Within RPBE, the fcc Al(111) / C54 TiSi2(001) junction (listed from the bottom up, matched at 3:1 surface cells, strained by up to 1.5%, close-packed rows parallel, with a the shortest axis and c the longest) (remark: the same calculation in r2SCAN missed its lab check; an idealized interface) is found to have a W_adh, TiSi2 on Al of 2.00 J/m^2.
the fcc Ir(111) / 1 atomic plane of hcp Ru(0001) / fcc Ir(111) junction (listed from the bottom up, strained by up to 0.4%, close-packed rows parallel, the two leads twinned) was studied in r²SCAN (remark: this method missed its lab check; an idealized interface), where its work of adhesion between the ruthenium and the upper iridium equals 5.71 J/m^2.
the coincidence interface of Rh(111) with O-terminated α-quartz SiO2(0001) (matched at 13:4 surface cells, rotated by 13.9°, SiO2 strained by -1.5% and -1.5%) was studied in r2SCAN+rVV10 (remark: the same calculation in r2SCAN missed its lab check; an idealized interface; the bare oxygen-rich face may have a lower form; the clean interface may be only metastable), where its work of adhesion per unit area equals 4.13 J/m^2 and its work of separation, with each side retaining its own interfacial atoms equals 4.43 J/m^2.
Within GGA-PBEsol, fcc Rh(111) capped by fcc Ir(111) (the lowest in energy of 3 small samples, listed from the bottom up, strained by up to 0.6%, close-packed rows parallel, with about 25% of the atoms exchanged at random between the two interfacial planes) (remark: the same calculation in r2SCAN missed its lab check; the mixing is imposed, and needn't be stable) is found to have a work of adhesion (W_adh) between the lower rhodium and upper iridium slabs, including the energy to unmix the interface of 5.25 J/m^2.
Within GGA-PBEsol, the hcp Ru(0001) / C2/m Al8Mo3(010) junction (listed from the bottom up, matched at 14:1 surface cells, strained by up to 2.4%, each crystal's close-packed rows turned from the last one's by 9°) (remark: the same calculation in r2SCAN missed its lab check; an idealized interface) is found to have a W_adh, Al8Mo3 on Ru of 4.35 J/m^2.
the interface between bcc Mo(110) and CsCl-structured RuAl(110) (listed from the bottom up, matched at 4:2 surface cells, strained by up to 2.8%, close-packed rows parallel) was studied in GGA-PBEsol (remark: the same calculation in r2SCAN missed its lab check; an idealized interface), where its W_adh, RuAl on Mo equals 5.69 J/m^2.
the Cu(111)/Mo(110)/Cu(111) heterostructure (fcc/bcc/fcc, 7 atomic planes of Mo) (listed from the bottom up, matched at 10:8:10 surface cells, strained by up to 1.1%, each crystal's close-packed rows turned from the last one's by 6° then 6°, the two leads aligned) was studied in r²SCAN (remark: this method missed its lab check; an idealized interface), where its work of adhesion between the molybdenum and the upper copper equals 3.59 J/m^2.
Within r²SCAN, the coincidence interface of Mo(110) with Si-terminated 3C-SiC(111) (matched at 6:5 surface cells, rotated by 19.5°, SiC strained by 2.3% and 0.2%) (remark: this method missed its lab check; an idealized interface; its electronic or magnetic state is unsure) is found to have a work of adhesion per unit area of 3.71 J/m^2 and a work of separation, with each side retaining its own interfacial atoms of 4.15 J/m^2.
the bcc W(110) / C2/m CuAl(010) junction (listed from the bottom up, matched at 19:2 surface cells, strained by up to 0.4%, each crystal's close-packed rows turned from the last one's by 2°) was studied in RPBE (remark: the same calculation in r2SCAN missed its lab check; an idealized interface), where its W_adh, CuAl on W equals 3.20 J/m^2.
Within RPBE, the FCC Rh (111)/C40 NbSi2 (0001) heterostructure (listed from the bottom up, matched at 3:1 surface cells, strained by up to 1.5%, close-packed rows parallel) (remark: the same calculation in r2SCAN missed its lab check; an idealized interface) is found to have a W_adh, NbSi2 on Rh of 4.31 J/m^2.
the C54 TiSi2(001) / 4 atomic planes of bcc Ta(110) / C54 TiSi2(001) junction (listed from the bottom up, matched at 4:10:4 surface cells, strained by up to 1.2%, each crystal's close-packed rows turned from the last one's by 4° then 4°, with a the shortest axis and c the longest) was studied in GGA-PBEsol (remark: the same calculation in r2SCAN missed its lab check; an idealized interface), where its Wa(Ta/top TiSi2) equals 4.37 J/m^2.
Within RPBE, the fcc Cu(111) / hcp Ru(0001) junction (the lowest in energy of 3 small samples, listed from the bottom up, matched at 13:12 surface cells, strained by up to 1.4%, each crystal's close-packed rows turned from the last one's by 16°, with about 50% of the atoms exchanged at random between the two interfacial planes) (remark: the same calculation in r2SCAN missed its lab check; the mixing is imposed, and needn't be stable) is found to have a work of adhesion (W_adh) between the lower copper and upper ruthenium slabs, including the energy to unmix the interface of 1.78 J/m^2.
Within r²SCAN, the CsCl-type RuAl(110) / L12 Al3Sc(111) junction (listed from the bottom up, matched at 12:5 surface cells, strained by up to 1.6%, each crystal's close-packed rows turned from the last one's by 19°) (remark: this method missed its lab check; an idealized interface; it has moments that may be an artifact) is found to have a work of adhesion (WoA) at the bottom RuAl/top Al3Sc interface of 3.35 J/m^2.
Within RPBE, the coincidence interface of RuAl(110) with Si-terminated 3C-SiC(111) (matched at 13:20 surface cells, rotated by 16.1°, SiC strained by 0.8% and -1.3%) (remark: the same calculation in r2SCAN missed its lab check; an idealized interface; its electronic or magnetic state is unsure) is found to have a work of adhesion per unit area of 3.31 J/m^2.
the Ti-terminated rock-salt TiN(111) / Al-terminated θ-CuAl2(110) junction (listed from the bottom up, matched at 19:7 surface cells, strained by up to 1.4%, each crystal's close-packed rows turned from the last one's by 10°) was studied in RPBE (remark: the same calculation in r2SCAN missed its lab check; an idealized interface), where its work of adhesion (WoA) at the bottom TiN/top CuAl2 interface equals 2.66 J/m^2.
the interface of fcc Cu and P63/mmc Al3Ir with Cu(111) ∥ Al3Ir(11-20) (listed from the bottom up, matched at 21:2 surface cells, strained by up to 2.6%, close-packed rows parallel) was studied in r²SCAN (remark: this method missed its lab check; an idealized interface), where its W_adh, Al3Ir on Cu equals 2.55 J/m^2.